First-principles data

An In atom (with a share of the trapped electrons; neighbours O at 2.13, 2.14, 2.17 and 2.52 Å; nearest metal Ga at 2.73 Å; 2.66 Å from the defect) at interstitial H (charge -1; as a hydroxyl; nearest metals Ga at 2.4 Å, Zn at 2.6 Å, In at 2.7 Å, In at 2.7 Å and Zn at 3.0 Å) in a-In–Ga–Zn–O with cation ratio In:Ga:Zn = 1:3:6 was studied in HSE06 ΔSCF on r2SCAN geometries (remark: not checked against measurements; a learned potential made the glass; metals trap two of the electrons, and in HSE06 such forms are almost never as stable as charge +1; without the cell's charged background, about 0.2 eV higher per unit of positive charge), where its core-level In 3d binding-energy shift (relative to its element's mean in the defect-free film) equals -0.35 eV.
An In atom (neighbours O at 2.07, 2.09, 2.16 and 2.39 Å; H at 1.82 Å; nearest metal Zn at 3.03 Å; 1.82 Å from the defect) at interstitial H (charge -1; as H on metal; nearest metals In at 1.8 Å, Ga at 2.3 Å, Ga at 2.7 Å, Zn at 2.8 Å and Zn at 3.0 Å) in amorphous In-Ga-Zn oxide (In:Ga:Zn = 4:2:3) was studied in LAK ΔSCF on r2SCAN geometries (remark: not checked against measurements; a learned potential made the glass; usually not the lowest form at this charge; without the cell's charged background, about 0.2 eV higher per unit of positive charge), where its core-level In 3d binding-energy shift (relative to its element's mean in the defect-free film) equals -0.22 eV.
Within LAK ΔSCF on r2SCAN geometries, an In atom (with a share of the trapped electrons; neighbours O at 2.17, 2.28 and 2.34 Å; nearest metal In at 2.97 Å; 3.02 Å from the defect) at interstitial H (charge -1; as a hydroxyl; nearest metals Ga at 2.5 Å, Ga at 2.5 Å, Ga at 2.8 Å, Ga at 2.9 Å and In at 3.0 Å) in glassy InGaZnO4 (remark: not checked against measurements; a learned potential made the glass; metals trap two of the electrons, and in HSE06 such forms are almost never as stable as charge +1; includes a lasting rearrangement of the glass; without the cell's charged background, about 0.2 eV higher per unit of positive charge) is found to have a core-level In 3d binding-energy shift (relative to its element's mean in the defect-free film) of 0.00 eV.
An In atom (neighbours O at 2.09, 2.11, 2.19 and 2.24 Å; H at 1.85 Å; nearest metal In at 3.25 Å; 1.85 Å from the defect) at an O vacancy holding one H (charge +1; as H on metal; the missing O was bonded to 4 In; nearest metals In at 2.2 Å, In at 2.2 Å, In at 2.5 Å, In at 3.1 Å and Zn at 3.4 Å) in a-In–Ga–Zn–O with cation ratio In:Ga:Zn = 10:1:1 was studied in r2SCAN ΔSCF (remark: not checked against measurements; a learned potential made the glass; without the cell's charged background, about 0.2 eV higher per unit of positive charge), where its core-level In 3d binding-energy shift (relative to its element's mean in the defect-free film) equals 0.21 eV.
Within PBEsol ΔSCF on r2SCAN geometries, Mo on the In site in bixbyite In2O3 (Ia-3) (charge +3, on the In site with 6 O at 2.13 to 2.23 Å, atom: In with 6 O at 2.13 to 2.42 Å, 3.5 Å from the defect) (remark: such values missed their lab check, which had only other elements) is found to have a core-level In 3d binding-energy shift (relative to the same site in the perfect crystal) of 1.13 eV and a core-level In 3d binding-energy shift (relative to the mean over In's sites in the perfect crystal) of 1.09 eV.
An In atom (with a share of the trapped electrons; neighbours O at 2.06, 2.15 and 2.17 Å; nearest metal In at 2.78 Å; 2.25 Å from the defect) at interstitial H (charge -1; as a hydroxyl; nearest metals In at 2.3 Å, In at 2.7 Å, Zn at 2.8 Å, In at 2.8 Å and Zn at 3.0 Å) in amorphous In-Zn oxide (In:Zn = 1:1) was studied in HSE06 ΔSCF on r2SCAN geometries (remark: not checked against measurements; a learned potential made the glass; it may ionize in a larger cell; metals trap two of the electrons, and in HSE06 such forms are almost never as stable as charge +1; includes a lasting rearrangement of the glass; without the cell's charged background, about 0.2 eV higher per unit of positive charge), where its core-level In 3d binding-energy shift (relative to its element's mean in the defect-free film) equals -0.23 eV.
An In atom (neighbours O at 2.01, 2.05, 2.08 and 2.11 Å; nearest metal Ga at 3.21 Å; 2.72 Å from the defect) at an O vacancy (charge +2; the missing O was bonded to 4 In; nearest metals In at 2.4 Å, In at 2.6 Å, In at 2.6 Å, In at 2.7 Å and Ga at 3.8 Å) in amorphous In-Ga-Zn oxide (In:Ga:Zn = 3:2:1) was studied in HSE06 ΔSCF on r2SCAN geometries (remark: not checked against measurements; a learned potential made the glass; without the cell's charged background, about 0.2 eV higher per unit of positive charge), where its core-level In 3d binding-energy shift (relative to its element's mean in the defect-free film) equals 0.74 eV.
Within HSE06 ΔSCF on r2SCAN geometries, an In atom (with a share of the trapped electrons; neighbours O at 2.10, 2.37 and 2.41 Å; nearest metal In at 3.01 Å; 1.69 Å from the defect) at an O vacancy (charge 0; the missing O was bonded to 3 In and 1 Zn; nearest metals In at 1.7 Å, In at 1.9 Å, Zn at 2.2 Å, In at 2.7 Å and In at 3.5 Å) in a-In–Ga–Zn–O with cation ratio In:Ga:Zn = 5:1:3 (remark: not checked against measurements; a learned potential made the glass) is found to have a core-level In 3d binding-energy shift (relative to its element's mean in the defect-free film) of -0.06 eV.